## low quartz (silica), helium diffusing interstitially, path: the lowest for long-range travel along one line, charge 0
DFT (r2SCAN) results
remark: a loosely converged saddle; an unconfirmed saddle; it may have changed its form; not checked against measurements
migration barrier at -1% strain under uniaxial stress along [100] in the most favourable orientation: 0.228 eV

## diamond-cubic germanium (space group Fd-3m, cubic), substitutional chromium (Cr<sub>Ge</sub>)
hybrid DFT (HSE06) results
distance from the Cr atom to its nearest neighbour, Ge (charge 0): 2.47 Å
displacement of the Cr atom from the lattice site (charge 0): 0.15 Å
distance from the Cr atom to its nearest neighbour, Ge (charge -1): 2.44 Å
displacement of the Cr atom from the lattice site (charge -1): 0.04 Å

## gaseous SiHFCl2, name: dichlorofluorosilane
ωB97M-V//ωB97X-D3(BJ) results
change in the cation's energy on relaxing from the neutral's geometry: -0.67 eV

## gas-phase reaction Al(CH3CH(CH3)O)(CH3)2 + SiCl(OSiH3)3 → Al(CH3)2Cl + Si(OSiH3)3(OCH(CH3)2), second reactant: a molecular model of a chloride; surface modeled: silica
transition-state theory with Eckart tunneling on PW6B95-D3(BJ)//ωB97X-D3(BJ) results
remark: not checked against measurements; overstated, as the saddle lies below the reactants
log10 of the rate constant in cm³ molecule⁻¹ s⁻¹ (100 °C, high-pressure limit): -14.6
log10 of the rate constant in cm³ molecule⁻¹ s⁻¹ (200 °C, high-pressure limit): -15.4
log10 of the rate constant in cm³ molecule⁻¹ s⁻¹ (300 °C, high-pressure limit): -15.8
log10 of the rate constant in cm³ molecule⁻¹ s⁻¹ (400 °C, high-pressure limit): -16.1

## the gas-phase dissociation Rh(OMe) → Rh + OCH3
B2GP-PLYP-D3(BJ)//ωB97X-D3(BJ) results
remark: not checked against measurements; a ground state's spin is unsure; an atom's spin-orbit lowering may be too small
bond dissociation energy at 0 K: 2.48 eV

## single gas-phase pair of neutral Zn and Se atoms, lowest electronic state found, spin-unrestricted
scalar-relativistic r²SCAN results
net number of unpaired spins (0.6 Å apart): 0.00
net number of unpaired spins (0.7 Å apart): 2
net number of unpaired spins (0.8 Å apart): 0.00
net number of unpaired spins (0.9 Å apart): 0.00
net number of unpaired spins (1 Å apart): 0.00
net number of unpaired spins (1.1 Å apart): 0.00

## reaction chd* → cyclo[CH2CHCHCHCHCH]* + H* on Si-terminated C49-TiSi2(021) (axes a < c < b), chd: 1,3-cyclohexadiene
rev-vdW-DF2 results
remark: not checked against measurements; the surface itself rearranges
reaction energy (each species adsorbed separately): -0.03 eV

## CH<sub>3</sub>NCH<sub>2</sub> on Si-terminated RhSi(011) in the MnP structure, indexed with b < a < c
r²SCAN+rVV10//rev-vdW-DF2 results
remark: the same calculation in rev-vdW-DF2 missed its lab check on binding energies
harmonic free energy of adsorption at 10 Pa (200 °C): -0.37 eV
harmonic free energy of adsorption at 10 Pa (300 °C): -0.13 eV
harmonic free energy of adsorption at 10 Pa (400 °C): 0.12 eV

## bare Ru(0001) surface, (3-aminopropyl)triethoxysilane adsorbed, 1.01 nm² cell
transition-state theory on r²SCAN+rVV10 results
remark: crowded by its periodic images
Arrhenius activation energy of molecular desorption (250 °C): 2.63 eV
log10 of the prefactor of molecular desorption in s⁻¹ (250 °C): 20.6
log10 of the rate constant of molecular desorption in s⁻¹ (150 °C): -10.8
log10 of the rate constant of molecular desorption in s⁻¹ (250 °C): -4.7
log10 of the rate constant of molecular desorption in s⁻¹ (350 °C): -0.7
log10 of the rate constant of molecular desorption in s⁻¹ (450 °C): 2.2

## ZrSi2 (space group Cmcm)
r²SCAN + spin-orbit coupling results
remark: not checked against measurements
electron-phonon coupling constant λ: 0.226
transport electron-phonon coupling constant λ_tr (along a): 0.225
transport electron-phonon coupling constant λ_tr (along b): 0.227
transport electron-phonon coupling constant λ_tr (along c): 0.221
logarithmic average phonon energy ω_log: 27.7 meV

## LiMgPdSb (space group F-43m)
DFT (r2SCAN) results
remark: the lattice has imaginary phonons at 295 K in one or more functionals
lattice constant a: 6.503 Å

## polar dissociation of an isolated GeF(NH<sub>2</sub>)<sub>2</sub> molecule to Ge(NH<sub>2</sub>)<sub>2</sub>⁺ and F⁻ by electron impact
PBE0-D3(BJ)//ωB97X-D3(BJ) results
remark: not checked against measurements
thermochemical threshold energy at 0 K: 8.59 eV

## a free-standing (001) film of 6 cation layers cut from anatase (I41/amd) TiO2, 2×2 cell, with 1 × (3 O replaced by 2 N) on each face per 57 Å² cell
r²SCAN+rVV10 results
remark: not checked against measurements
surface energy (mean of both faces, relative to the crystal and free NH3 and H2O at 0 K): 2.65 J/m2
energy change from the bare film (per 3 O replaced by 2 N, taking up NH3 and giving off H2O, negative if favorable): 4.603 eV
magnitude of the difference between its faces' vacuum levels: 0.00 eV
change in ionisation energy from the bare film (from the bulk band edge, mean of both faces): 0.06 eV

## SiOCN (amorphous, 11 at% H, model formula Si<sub>40</sub>O<sub>40</sub>N<sub>18</sub>C<sub>10</sub>H<sub>14</sub>), one HCl molecule, at one cell's lowest site, centred 2.7 Å from the nearest atom of the undisturbed glass, closest contact H to O 1.74 Å
PBE0-D3(BJ) on r²SCAN+rVV10 geometries results
remark: not checked against measurements; the glass is a bond-switching model; for the intact gas, which may also react with the glass
solution energy (from the free gas, negative if bound): -0.60 eV

## an extra Rh atom in organosilicate glass (SiCOH) with one methyl group to each Si, charge -1, Fermi level at mid-gap, mean over cells' lowest sites
DFT (r2SCAN) results
remark: not checked against measurements; the glass is a bond-switching model
solution energy (against bulk Rh): 4.50 eV
solution energy (against a free Rh atom): -0.91 eV

## amorphous ternary oxide containing indium and gallium in a mole ratio of 1 to 5, O atom (bonded to 1 In and 2 Ga at 1.84 to 2.10 Å) (the lower in coupling of 2 such), defect-free, quenched sample 2
LAK on r²SCAN geometries results
remark: such values missed their lab check; a learned potential made the glass
quadrupole coupling C_Q of ¹⁷O: 2.73 MHz

## AbA-BcB-AbA-BcB-AbA-stacked 5-layer WS<sub>2</sub>, sites lettered from the bottom, anions in capitals
r²SCAN+rVV10 results
remark: not checked against measurements
conduction band minimum relative to the vacuum above (at 0.53 of the way from Γ to K): -4.030 eV
share of the conduction band minimum on layer 1 from the bottom: 10 %
share of the conduction band minimum on layer 2 from the bottom: 21 %
share of the conduction band minimum on layer 3 from the bottom: 38 %
share of the conduction band minimum on layer 4 from the bottom: 21 %
share of the conduction band minimum on layer 5 from the bottom: 10 %

## a single Cu adatom on two layers of pseudomorphic Zn on Cu(111)
RPBE results
remark: the same calculation in r2SCAN+rVV10 missed its lab check on metal adatoms; the adatom is metastable, as it's lower once it enters or rearranges the surface; the added element's arrangement is assumed
adsorption energy from the free atom (negative if bound): -1.690 eV

## a free-standing (0001) film of 5 cation layers cut from α (corundum, R-3c) Al2O3, indexed on a 4.8 × 4.8 × 13.0 Å cell, bare
r²SCAN+rVV10 results
remark: this method missed its lab check
change from the bulk in the spacing between cation layers 1 and 2 (counted from the surface, mean of both faces): -20.7 %
change from the bulk in the spacing between cation layers 2 and 3 (counted from the surface, mean of both faces): 3.8 %

## one additional Mg atom in an amorphous SiO<sub>2</sub> network carrying one OH group per six Si atoms, charge +1, Fermi level at mid-gap, mean over cells' lowest sites
PBEsol on r²SCAN geometries results
remark: not checked against measurements; the glass is a bond-switching model
solution energy (against bulk Mg): 0.22 eV
solution energy (against a free Mg atom): -1.50 eV

## H-terminated Si(100)-(2×1), one H per dimer atom, etch step (*Si)Si(OH)3 + H2O(g) + NH3(g) → *SiH + NH3(g) + Si(OH)4(g) (H2O breaking the last Si-Si back bond, with NH3 as the proton's relay; once the site has reacted with 2 H2O), 1.18 nm² cell
ωB97M-V//r²SCAN+rVV10 results
remark: r2SCAN+rVV10 missed its lab check on barriers
activation barrier (from the adsorbed state): 0.63 eV
transition-state energy (relative to the separated reactants): -0.29 eV
reverse barrier (from the adsorbed products): 1.51 eV
overall barrier (largest rise from any state to a later one, desorption included): 0.71 eV

## low-density a-InGaZnO<sub>4</sub> model with ρ = 5.24 g·cm⁻³, H atom (neighbours Zn at 1.74 Å (which has 3 O), Zn at 1.76 Å (4 O); nearest O at 2.39 and 2.49 Å) with the most spin in its sphere at interstitial H (charge 0; as H on metal; nearest metals Zn at 1.7 Å, Zn at 1.8 Å, In at 3.0 Å, Zn at 3.1 Å and Ga at 3.5 Å)
HSE06 on r²SCAN geometries results
remark: a learned potential made the glass; the structure isn't a minimum in HSE06; this form is never the stable one in HSE06
net s spin on the atom (in its PAW sphere): 0.225 electrons

## asymmetric 43.2° grain boundary (5 -8 4)/(-10 -2 1) (Σ35) in fluorite AuAl2
PBEsol + spin-orbit coupling + Landauer transport results
remark: the same calculation in r2SCAN missed its lab check on pure metals' clean boundaries; may not be converged
specific resistance: 1.30 fΩ m²
mean electron reflection probability (incident from the (5 -8 4) grain): 47.6 %
mean electron reflection probability (incident from the (-10 -2 1) grain): 45.9 %
Landauer conductance per area: 0.3597 ×10¹⁵ S/m²

## PtSn4-type IrSn<sub>4</sub>, r2SCAN structure, axes c < a < b
r²SCAN + spin-orbit coupling results
product ρλ of resistivity and mean free path (constant mean free path, along a): 19.4 ×10⁻¹⁶ Ω m²
product ρλ of resistivity and mean free path (constant mean free path, along b): 24.3 ×10⁻¹⁶ Ω m²
product ρλ of resistivity and mean free path (constant mean free path, along c): 20.2 ×10⁻¹⁶ Ω m²
product ρλ of resistivity and mean free path (constant mean free path, from the conductivity's mean over directions): 21.1 ×10⁻¹⁶ Ω m²

## pristine NiAl(110), N atom (bonded to 2 C and Si) of intact adsorbed SiH(NMe2)3, coverage 1.08 per nm²
PBEsol ΔSCF on r²SCAN+rVV10 geometries results
remark: its lab check passed, but had no case like this; at best metastable, as a reacted form is lower; the hole is probably overscreened in this small cell; a charge-transfer final state, so the main line may lie higher
core-level N 1s binding energy (from the Fermi level, calibrated to one measured line): 400.18 eV

## amorphous ternary oxide containing indium and zinc in a mole ratio of 1 to 1, In atom (bonded to 5 O; 2.87 Å from the defect) at interstitial H (charge -1; as H on metal; nearest metals In at 2.0 Å, In at 2.0 Å, Zn at 2.8 Å, In at 2.9 Å and In at 3.8 Å)
HSE06 on r²SCAN geometries results
remark: such values missed their lab check, which had only other elements; a learned potential made the glass; usually not the lowest form at this charge
quadrupole coupling C_Q of ¹¹⁵In: -150 MHz

## amorphous Ga2O3, O atom (bonded to 3 Ga at 1.81 to 2.02 Å), defect-free, quenched sample 2
HSE06 on r²SCAN geometries results
remark: such values missed their lab check; a learned potential made the glass
quadrupole coupling C_Q of ¹⁷O: 4.79 MHz

## amorphous ternary oxide containing gallium and zinc in a mole ratio of 1 to 2, H that isn't a hydroxyl's at interstitial H (charge 0; with a neutral H atom or a hole on O)
HSE06 on r²SCAN geometries results
remark: not checked against measurements; a learned potential made the glass; such forms are almost never the stable ones; some sites aren't minima in HSE06; some sites ionize in HSE06
isotropic ¹H hyperfine coupling (mean over 8 sites): 803 MHz
isotropic ¹H hyperfine coupling (lowest of 8 sites): 425 MHz
isotropic ¹H hyperfine coupling (highest of 8 sites): 1046 MHz
scatter (1σ) of the isotropic ¹H hyperfine coupling (over 8 sites): 200 MHz

## the gas-phase ion-pair formation e⁻ + NbCl5(NH3) → NbCl5⁻ + NH3⁺ + e⁻
B2GP-PLYP-D3(BJ)//ωB97X-D3(BJ) results
remark: not checked against measurements
thermochemical threshold energy at 0 K: 8.08 eV

## pristine RuAl(110), surface Ru atom (bonded to 6 Al and 4 Ru, and to O of the adsorbate; 0.1 Å above the adsorbate-free surface's top heavy atom) beside intact adsorbed WOCl4, coverage 1.00 per nm²
r²SCAN+rVV10 results
remark: at best metastable, as a reacted form is lower
shortest bond length Ru-Al: 2.54 Å
longest bond length Ru-Al: 2.64 Å
shortest bond length Ru-Ru: 2.98 Å
longest bond length Ru-Ru: 3.08 Å
bond length Ru-O (to the adsorbate): 2.28 Å

## lanthanum-doped wurtzite Ga<sub>0.75</sub>Sc<sub>0.25</sub>N (16.7% of cation sites), stress-free, one quasi-random Ga28Sc12La8N48 cell
hybrid DFT (HSE06) results
remark: not checked against measurements
static permittivity perpendicular to c (at fixed strain): 13.05
static permittivity along c (at fixed strain): 16.33

## single gas-phase pair of neutral P and La atoms, lowest electronic state found, spin-unrestricted
scalar-relativistic PBE0 results
remark: unlike r2SCAN's
net number of unpaired spins (0.3 Å apart): 2
net number of unpaired spins (0.45 Å apart): 2
net number of unpaired spins (1.4 Å apart): 0.00